Calculated properties

single N-for-O substitution in amorphous-phase InGaZnO4, n-type limit (EF at the CBM), chemical potentials set by ½N2 and ½O2, original first shell of the O site: Zn at 1.97 Å, In at 2.06, 2.20 and 2.21 Å
functional: r²SCAN
remark: a learned potential made the glass; not checked against measurements, and a related check on crystals missed; a single hole may be bound too weakly; one site in one model
formation energy at charge 0: 4.81 eV

OH on Mo(110) with 1.7 preadsorbed (CH3)3CN per nm², surface cell area 1.75 nm²
functional: RPBE//rev-vdW-DF2
remark: the same calculation in rev-vdW-DF2 missed its lab check on clean surfaces
E_f (vs. H2O(g), H2(g)): -0.86 eV

cyclo[C(CHC)CHCHCHCHCH](ads) on Ru(10-15)
functional: RPBE//rev-vdW-DF2
remark: the same calculation in rev-vdW-DF2 missed its lab check
E_f (vs. CH4(g), H2(g)): 8.77 eV

Rh(C2H4)Cl2/Rh(111)
functional: rev-vdW-DF2
remark: this method missed its lab check
reaction energy to form it from solid rhodium and gaseous CH4, HCl and H2: -0.13 eV